Computed values

When interstitial O near the a-Al2O3/a-InGa3Zn2O8 interface (0.2 Å into the amorphous InGa3Zn2O8 from interface 1, bonded to 1 O at charge +2, bonded to 2 Ga + 2 Zn at charge -2) is calculated with TASK (remark: one site in one model; a metastable level in HSE06; the glass itself may hold the carrier; the defect moves or rebonds away from this site; its depth differs with its charge; the same calculation in HSE06 missed its lab check), the transition level above valence band of amorphous InGa3Zn2O8 (0/-1) is 0.33 eV.
We ran TASK on C-on-O substitutional defect near the amorphous HfO2/amorphous InGa3Zn2O8 heterointerface (1.9 Å into the amorphous InGa3Zn2O8 from interface 1) (remark: one site in one model; the glass itself may hold the carrier; includes a wider rearrangement of the stack; an unsure charge correction; the same calculation in HSE06 missed its lab check) and found that its transition level above valence band of amorphous InGa3Zn2O8 (+6/+4) is 2.49 eV.